oxygen interstitial close to the amorphous Al2O3/amorphous InGa3Zn2O8 interface, 0.2 Å deep in the amorphous InGa3Zn2O8 measured from interface #1, number of bonds: 1 to O for charge +2 e, 2 to Ga and 2 to Zn for charge -2 e by HSE06 (remark: one site in one model; includes a wider rearrangement of the stack; the defect moves or rebonds away from this site; its depth differs with its charge; this method missed its lab check) → effective correlation energy U (charge 0) 0.35 eV
C occupying one Si site near the interface between (1-100)-oriented 4H-SiC and its SiO2 overlayer, site bonded to 3 C + 1 O, 4H-SiC region, 1.3 Å from interface 2 by TASK (remark: one site in one model; includes a wider rearrangement of the stack; its rebonding leaves an atom further out short of a bond; the same calculation in HSE06 missed its lab check) → effective correlation energy U (charge +1) 1.61 eV
interstitial H near the interface of Al2O3 on In-terminated InAs(001), 0.1 Å into the amorphous Al2O3 from interface 2, the lower cation-terminated (001) face of InAs against Al2O3, bonded to 1 O at charge +1, bonded to 1 O at charge -1 by HISS (remark: one site in one model; includes a wider rearrangement of the stack; the H stays a proton, with its electrons on the stack's own atoms; a charge may be bound only by the small cell; an unsure charge correction; the same calculation in HSE06 missed its lab check) → effective correlation energy U (charge 0) -0.05 eV
Si vacancy defect near the (111) Si/SiO2 interface, 4.9 Å into the Si from interface 1, at a site bonded to 4 Si by HSE06 (remark: one site in one model; a nearby site is lower; a lower state of another sort isn't counted; the defect moves or rebonds away from this site; this method missed its lab check) → effective correlation energy U (charge -1) 0.35 eV
H interstitial near where HfO2 meets the (0001) face of GaN, 0.1 Å inside GaN from interface 2, where its N face (000-1) meets HfO2, charge +1 geometry bonded to 1 N, charge -1 geometry bonded to 2 Hf by r2SCAN (remark: one site in one model; the H stays a proton, with its electrons on the stack's own atoms; the same calculation in HSE06 missed its lab check) → effective correlation energy U (charge 0) -1.79 eV
interstitial O in the HfO2/Si(001) interface region, 0.7 Å into the Si from interface 1, the upper (001) face of Si against HfO2, bonded to 2 Hf + 1 Si at charge 0, bonded to 3 Hf at charge -2 by TASK (remark: one site in one model; includes a wider rearrangement of the stack; its rebonding leaves an atom further out short of a bond; the defect moves or rebonds away from this site; not converged with the cell's size; its depth differs with its charge; the same calculation in HSE06 missed its lab check) → effective correlation energy U (charge -1) -2.45 eV
interstitial H near the interface of Al2O3 on In0.5Ga0.5As(110), 8.0 Å into the In0.5Ga0.5As from interface 2, the lower (110) face of In0.5Ga0.5As against Al2O3, bonded to 1 As at charge +1, bonded to 1 Ga at charge -1 by HSE06 (remark: one site in one model; its depth differs with its charge; this method missed its lab check) → effective correlation energy U (charge 0) -0.83 eV
interstitial Zn near the interface in model 2 of a-SiO2 on a-InGaZnO4, d = 0.7 Å from interface 1 into a-SiO2, bonding: 4 O (q = +2), 4 O (q = 0) by HSE06 (remark: one site in one model; includes a wider rearrangement of the stack; this method missed its lab check) → effective correlation energy U (charge +1) -1.26 eV
interstitial carbon close to the interface of Al2O3 with the (0001) face of 4H-SiC, 1.0 Å into the amorphous Al2O3 from interface 1, the Si face, (0001), of 4H-SiC against Al2O3, bonded to 1 O + 1 Si at charge +2, bonded to 1 Al + 1 H + 1 O + 1 Si at charge -2 by r2SCAN (remark: one site in one model; includes a wider rearrangement of the stack; the same calculation in HSE06 missed its lab check) → effective correlation energy U (charge +1) 0.63 eV
chlorine interstitial close to the amorphous HfO2/amorphous In3GaZn2O8 interface, 0.3 Å from interface 2 on the a-In3GaZn2O8 side, q = +1: 1 O + 1 Zn neighbours, q = -1: 2 Hf + 1 Zn neighbours by HISS (remark: one site in one model; includes a wider rearrangement of the stack; the defect moves or rebonds away from this site; not converged with the cell's size; the same calculation in HSE06 missed its lab check) → effective correlation energy U (charge 0) -1.47 eV